DFT results

DD-r²SCAN gives the complex formed by a substitutional O dopant and a substitutional O dopant in cubic diamond (carbon) (lowest-energy configuration for each charge state) (remark: the spin is unsure) a (+/0) donor level above the valence band of 2.17 eV, a linear pressure coefficient of ε(+1/0) − E_VBM of 11 meV/GPa and a pressure coefficient of the depth of the (+1/0) charge transition level below the conduction band edge of -6 meV/GPa.

DD-r²SCAN gives the complex formed by a vacancy on the Ga sublattice and Ga-site Mn in wurtzite gallium nitride (P6_3mc, no. 186) (net magnetization 4 μB (q = +1), 5 μB (q = 0)) (remark: the spin is unsure) a (+/0) donor level above the valence band of 1.11 eV and a (+/0) donor level below the conduction band of 2.58 eV.

DFT-r2SCAN gives nitrogen incorporated in place of oxygen in an amorphous oxide of In, Ga and Zn in the atomic ratio 2:1:1 (original O-site coordination: Ga, Zn and In at 1.84, 1.86 and 2.14 Å, respectively) (remark: a learned potential made the glass; not checked against measurements, and a related check on crystals missed; one site in one model; includes a lasting rearrangement of the glass) a (+/-) transition level above the valence band of 0.86 eV.

DFT-HSE06 predicts that Si vacancy in freestanding monolayer MoSi2N4 (remark: such values missed their lab check) has a (0/-) acceptor level above the valence band of 0.34 eV, a (0/-) acceptor level below the conduction band of 1.94 eV and a charge-state transition energy E(0/-1) on the absolute vacuum scale of -5.45 eV.